Calculations on the (v_Al + Zr_Al) complex in wurtzite aluminum nitride (charge 0, spin 1, about Cs symmetry, nucleus: N with 3 Al at 1.87 to 1.89 Å, with the most spin, mean of 2 alike) with HSE06 yield a principal ¹⁴N hyperfine value (smallest in size) of -4.58 MHz, a principal ¹⁴N hyperfine value (middle in size) of -4.71 MHz, a principal ¹⁴N hyperfine value (largest in size) of 52.3 MHz and a core-polarization part of the isotropic ¹⁴N hyperfine coupling of -18.8 MHz.

Calculations on the (Mn_Ga + Cd_Ga) complex in wurtzite gallium nitride (charge +1, spin 1, about Cs symmetry, nucleus: N with 1 Mn at 1.74 Å, 2 Ga at 2.01 Å and 1 Cd at 2.28 Å, 1.74 Å from the atom with the most spin) with HSE06 yield a principal ¹⁴N hyperfine value (smallest in size) of -1.37 MHz, a principal ¹⁴N hyperfine value (middle in size) of -2.07 MHz, a principal ¹⁴N hyperfine value (largest in size) of -8.34 MHz and a core-polarization part of the isotropic ¹⁴N hyperfine coupling of 1.99 MHz.